Simulation summary

Crystal, Symmetry, System, Theory, Average volume per atom [Å^3/atom]
Ru₆CoSi₇, P4/mmm, -, BEEF-vdW, 12.4
Au₈Zn₃, C2/m, -, HSE06, 16.7
vanadium digermanide (VGe₂), P6₂22, +1.2% biaxial strain in the (11-20) plane, MACE-MPA-0 (machine-learned potential), 14.9
Ti₂PtAl₃, Cmmm, -, PBEsol, 15.2